Computed values

* Zn2GeSiN4 [Pc]: PBEsol arithmetic mean of the Voigt and Reuss shear moduli 108.0 GPa, E_Hill 273.4 GPa
* Zr₄CN₃ [No. 221]: MACE-MPA-0 (machine-learned potential) arithmetic mean of the Voigt and Reuss shear moduli 156.9 GPa, E_Hill 388.2 GPa, ΔE_mix vs. Fm3̄m ZrN and Fm3̄m ZrC -54.84 meV atom⁻¹, ν_VRH 0.237, polycrystalline longitudinal sound velocity 8.049 km/s, aggregate shear-wave velocity V_S 4.726 km/s